{"compound": "alpha-quartz SiO2", "space_group": "P3221", "system": "Sn on Si's site next to a vacancy of O, charge -1, spin 1/2, about C1 symmetry, nucleus: O with 2 Si at 1.61 to 1.64 Å, 3.66 Å from the atom with the most spin", "method": "HSE06", "¹⁷O HFC principal value Aii (lowest in magnitude) [MHz]": -22.6, "intermediate-magnitude principal value of the ¹⁷O hyperfine tensor [MHz]": -23.1, "largest-magnitude principal value of the ¹⁷O hyperfine tensor [MHz]": -32.6, "A_iso^core(¹⁷O) [MHz]": 1.83}
{"compound": "reduced-density amorphous InGaZnO₄ (ρ = 5.53 g cm⁻³)", "system": "O atom (bonded to 2 In and 1 Ga; 3.24 Å from the defect) at an O vacancy holding one H (charge +1; as H on metal; the missing O was bonded to 2 In and 1 Ga; nearest metals In at 2.1 Å, In at 2.2 Å, Ga at 2.9 Å, Zn at 3.8 Å and Zn at 4.1 Å)", "method": "HSE06 on r2SCAN geometries", "remark": "such values missed their lab check; a learned potential made the glass", "¹⁷O quadrupolar coupling constant C_Q [MHz]": 5.83}